MVS gives intermetallic BaPb₂ (space group Pnma) (remark: doubtful: the gap is so narrow that the bands may be crossed or inverted) a calculated smallest direct gap of 0.382 eV.